{"compound": "Te2P2Se", "space_group": "R-3m, rhombohedral", "method": "HSE06+D3", "density [g cm⁻³]": 5.574, "average distance from each atom to its closest neighbor [Å]": 2.674, "unit-cell edge length a [Å]": 3.776, "c-axis length [Å]": 28.68, "average nearest-neighbor distance at the 6-coordinate P site [Å]": 2.679}